gas-phase negative ion formation via e⁻ + CuI$_{2}$ → CuI⁻ + I by PBE0-D3(BJ)//ωB97X-D3(BJ) (remark: not checked against measurements; the double hybrid and the other functionals disagree) -> 0 K thermochemical limit for the reaction 0.48 eV
gas-phase dissociative ionization e⁻ + Al(NMe2)2 → Al(NMe2) + NMe2⁺ + 2 e⁻ by r²SCAN-D4//ωB97X-D3(BJ) (remark: not checked against measurements; a ground state's spin is unsure; the ion is taken intact, though it has a lower isomer) -> 0 K thermochemical limit for the reaction 10.67 eV
ionizing electron–ScCl$_{3}$(CO) collision in the gas phase that yields the ScCl$_{3}$ cation, a neutral CO fragment and 2 free electrons by r²SCAN-D4//ωB97X-D3(BJ) (remark: not checked against measurements) -> 0 K thermochemical limit for the reaction 11.36 eV
dissociative ionization of gaseous Re(O)H into ReH + O⁺ + 2 e⁻ by electron impact by B2GP-PLYP-D3(BJ)//ωB97X-D3(BJ) (remark: not checked against measurements; includes a large, rough spin-orbit shift; a ground state's spin is unsure) -> 0 K thermochemical limit for the reaction 20.22 eV
fragmentation of a free AgH molecule into atomic silver and the H⁻ anion upon electron capture by B2GP-PLYP-D3(BJ)//ωB97X-D3(BJ) (remark: not checked against measurements) -> 0 K thermochemical limit for the reaction 1.65 eV
gas-phase dissociative ionization e⁻ + W(CO)5(CNMe) → W(CO)4(CNMe)⁺ + CO + 2 e⁻, CNMe: methyl isocyanide by B2GP-PLYP-D3(BJ)//ωB97X-D3(BJ) (remark: not checked against measurements) -> 0 K thermochemical limit for the reaction 9.55 eV
the gas-phase dissociative electron attachment e⁻ + Nb(NMe2)2 → Nb(NMe2)⁻ + NMe2 by B2GP-PLYP-D3(BJ)//ωB97X-D3(BJ) (remark: not checked against measurements; spin-contaminated) -> 0 K thermochemical limit for the reaction 3.23 eV
the gas-phase dissociative ionization e⁻ + AsOF3 → AsOF2⁺ + F + 2 e⁻ by r²SCAN-D4//ωB97X-D3(BJ) (remark: not checked against measurements) -> 0 K thermochemical limit for the reaction 15.24 eV
the gas-phase dissociative electron attachment e⁻ + RuI(CO)3 → RuI(CO)2⁻ + CO by PBE0-D3(BJ)//ωB97X-D3(BJ) (remark: not checked against measurements) -> 0 K thermochemical limit for the reaction -1.23 eV
dissociative ionization of gaseous WF$_{3}$Cl into WF$_{3}$ + Cl⁺ + 2 e⁻ by electron impact by ωB97M-V//ωB97X-D3(BJ) (remark: not checked against measurements; a ground state's spin is unsure) -> 0 K thermochemical limit for the reaction 16.88 eV
gas-phase dissociative ionization e⁻ + HfCpBr → HfCp + Br⁺ + 2 e⁻ by PBE0-D3(BJ)//ωB97X-D3(BJ) (remark: not checked against measurements; a ground state's spin is unsure) -> 0 K thermochemical limit for the reaction 16.57 eV
gas-phase DEA reaction CH$_{2}$ClBr + e⁻ → CHClBr + H⁻ by r²SCAN-D4//ωB97X-D3(BJ) (remark: not checked against measurements) -> 0 K thermochemical limit for the reaction 3.17 eV
gas-phase dissociative ionization e⁻ + AsH2(NEt2) → AsH(NEt2) + H⁺ + 2 e⁻ by B2GP-PLYP-D3(BJ)//ωB97X-D3(BJ) (remark: not checked against measurements) -> 0 K thermochemical limit for the reaction 16.28 eV
gas-phase EI fragmentation ClF$_{2}$ + e⁻ → [ClF]⁺ + F + 2e⁻ by PBE0-D3(BJ)//ωB97X-D3(BJ) (remark: not checked against measurements) -> 0 K thermochemical limit for the reaction 13.40 eV
electron-induced dipolar dissociation of gaseous BF(NH$_{2}$) into BF⁺ and NH$_{2}$⁻ by CCSD(T)//ωB97X-D3(BJ) (remark: not checked against measurements) -> 0 K thermochemical limit for the reaction 13.61 eV
gas-phase ion-pair dissociation e⁻ + VH$_{3}$ → VH$_{2}$⁺ (rearranged) + H⁻ + e⁻ by ωB97M-V//ωB97X-D3(BJ) (remark: not checked against measurements) -> 0 K thermochemical limit for the reaction 8.26 eV